Computed values

crystal & symmetry & system & functional & remark & result & experiment \\
\hline
hexagonal InP & #194 & under 2 GPa pressure & optB88-vdW & - & mean density of states in a window of roughly ±0.2 eV centred on E_F 0.391 states/eV per atom; average Fermi velocity 6.256 10⁵ m/s & - \\
Pt & Fm-3m & +1% uniaxial strain along [001] & SCAN & - & mean density of states in a window of roughly ±0.2 eV centred on E_F 1.610 states/eV per atom; average Fermi velocity 4.725 10⁵ m/s; ħω_p (directional average) 9.306 eV; free-carrier plasma energy in the ab plane 9.318 eV; ω_p ∥ c 9.283 eV; ρ × λ (directional average) 3.464 10⁻¹⁶ Ω m² & unstrained Pt (Fm-3m): plasma energy 5.1 eV, plasma energy 6.6 eV (300 K, infrared Drude fit); unstrained Pt (fcc, Fm-3m): plasma energy 5.15 eV (optical) \\
V3W5 & Im-3m & -1.5% biaxial strain in the (110) plane & HSE06 hybrid DFT & - & mean density of states in a window of roughly ±0.2 eV centred on E_F 0.469 states/eV per atom; strain energy per atom 5.563 meV atom⁻¹; average in-plane stress (σ_xx + σ_yy)/2 (tensile > 0) -5.153 GPa & - \\
W2Nb & Cmcm & -2.4% biaxial strain in the (100) plane & MS2 & - & mean density of states in a window of roughly ±0.2 eV centred on E_F 0.414 states/eV per atom & - \\
CoPdSi2 & Pmc21 & - & r2SCAN meta-GGA & - & mean density of states in a window of roughly ±0.2 eV centred on E_F 0.263 states/eV per atom & - \\
rhombohedral PdCu2Sn4 & #166 & - & r2SCAN meta-GGA & - & mean density of states in a window of roughly ±0.2 eV centred on E_F 0.349 states/eV per atom & - \\
tetragonal ZrAu2Zn & #123 & - & HISS & - & mean density of states in a window of roughly ±0.2 eV centred on E_F 0.466 states/eV per atom; average Fermi velocity 7.311 10⁵ m/s & - \\
Rh & P63/mmc & - & LDA+SOC & doubtful & mean density of states in a window of roughly ±0.2 eV centred on E_F 1.380 states/eV per atom & - \\
orthorhombic Pt2Pd2Cd & #71 & - & HSE06 hybrid DFT & - & mean density of states in a window of roughly ±0.2 eV centred on E_F 0.547 states/eV per atom & - \\
tetragonal Zr4FeNi & #123 & - & r2SCAN meta-GGA & - & mean density of states in a window of roughly ±0.2 eV centred on E_F 1.022 states/eV per atom; spin polarization near the Fermi level -23.24 %; highest spin magnetic moment among all atomic sites 1.808 μ_B & - \\
RuNi2AgAl4 & P4/mmm & - & DFT-LDA & - & mean density of states in a window of roughly ±0.2 eV centred on E_F 0.477 states/eV per atom & - \\
rutile-type OsO2 & - & - & r2SCAN-L & - & mean density of states in a window of roughly ±0.2 eV centred on E_F 0.453 states/eV per atom & - \\
tetragonal CaIr2SiP & #107 & keeping the CaCo2SiP lattice & BEEF-vdW & - & mean density of states in a window of roughly ±0.2 eV centred on E_F 0.332 states/eV per atom & - \\
tetragonal VWGe2Si2 & #99 & - & HSE06 hybrid DFT & - & mean density of states in a window of roughly ±0.2 eV centred on E_F 0.249 states/eV per atom & - \\
tetragonal Hf4RhCd & #123 & - & rev-vdW-DF2 & - & mean density of states in a window of roughly ±0.2 eV centred on E_F 0.654 states/eV per atom & - \\
tetragonal W2B & #140 & +4.5% axial strain in the [100] direction & r2SCAN meta-GGA & - & mean density of states in a window of roughly ±0.2 eV centred on E_F 0.529 states/eV per atom; strain energy per atom 30.71 meV atom⁻¹; uniaxial normal stress (compression negative) 17.12 GPa & - \\
tetragonal MgAuCu2 & #139 & - & r2SCAN meta-GGA & - & mean density of states in a window of roughly ±0.2 eV centred on E_F 0.285 states/eV per atom; average Fermi velocity 11.34 10⁵ m/s; ħω_p (directional average) 8.274 eV; free-carrier plasma energy in the ab plane 7.957 eV; ω_p ∥ c 8.874 eV; ρ × λ (directional average) 8.317 10⁻¹⁶ Ω m² & - \\
CrB-type YGe & - & - & HSE06 hybrid DFT & - & mean density of states in a window of roughly ±0.2 eV centred on E_F 0.391 states/eV per atom; average Fermi velocity 5.771 10⁵ m/s & - \\
Mo2Si & I4/mcm & +5.4% shear strain between [100] and [001] & r2SCAN+rVV10 & - & mean density of states in a window of roughly ±0.2 eV centred on E_F 0.742 states/eV per atom & - \\
monoclinic Nb2S5 & #12 & - & r2SCAN meta-GGA & - & mean density of states in a window of roughly ±0.2 eV centred on E_F 0.043 states/eV per atom & - \\
rhombohedral LaZrN2 & #166 & keeping the YZrN2 lattice & MS0 & - & mean density of states in a window of roughly ±0.2 eV centred on E_F 0.221 states/eV per atom; average Fermi velocity 8.499 10⁵ m/s & - \\
tetragonal MgScSe2 & #123 & - & HISS & - & mean density of states in a window of roughly ±0.2 eV centred on E_F 0.320 states/eV per atom; average Fermi velocity 7.312 10⁵ m/s & - \\
hexagonal SrRhP & #187 & - & GGA-PBEsol & - & mean density of states in a window of roughly ±0.2 eV centred on E_F 0.849 states/eV per atom & - \\
orthorhombic W2PtPd3 & #25 & - & DFT-LDA & - & mean density of states in a window of roughly ±0.2 eV centred on E_F 0.572 states/eV per atom & - \\
orthorhombic TaVAu6 & #65 & - & BEEF-vdW & - & mean density of states in a window of roughly ±0.2 eV centred on E_F 0.732 states/eV per atom; spin polarization near the Fermi level 50.94 %; highest spin magnetic moment among all atomic sites 2.466 μ_B & - \\
tetragonal Sc3Ni2Ga & #123 & - & vdW-DF-cx & - & mean density of states in a window of roughly ±0.2 eV centred on E_F 0.668 states/eV per atom & - \\
orthorhombic VWCN & #38 & keeping the NbWCN lattice & HSE06 hybrid DFT & - & mean density of states in a window of roughly ±0.2 eV centred on E_F 0.085 states/eV per atom & - \\
Ti4C3N & P4/mmm & - & vdW-DF-cx & - & mean density of states in a window of roughly ±0.2 eV centred on E_F 0.245 states/eV per atom & - \\
HfTiAg & P4/nmm & - & r2SCAN meta-GGA & - & mean density of states in a window of roughly ±0.2 eV centred on E_F 0.421 states/eV per atom & - \\
rhombohedral In3AlN3Sb & #160 & - & SCAN & - & mean density of states in a window of roughly ±0.2 eV centred on E_F 0.148 states/eV per atom & - \\
tetragonal HfTi2GaB & #123 & - & DFT-LDA & - & mean density of states in a window of roughly ±0.2 eV centred on E_F 0.650 states/eV per atom & - \\
tetragonal LaFe2Si2 & #139 & - & PBEsol+SOC & - & mean density of states in a window of roughly ±0.2 eV centred on E_F 0.687 states/eV per atom & - \\